Simulation summary

| Crystal | Symmetry | Theory | Energy of mixing from Pd4Cu and Ni4Cu in the I4/mmm structure [meV/atom] | Poisson's ratio (Hill average) | Longitudinal speed of sound in a polycrystal [km/s] | Transverse speed of sound in a polycrystal [km/s] | Elastic Debye temperature [K] |
|---|---|---|---|---|---|---|---|
| Ni3PdCu | Cmcm | DFT (PBEsol) | 42.77 | 0.325 | 5.621 | 2.864 | 423.7 |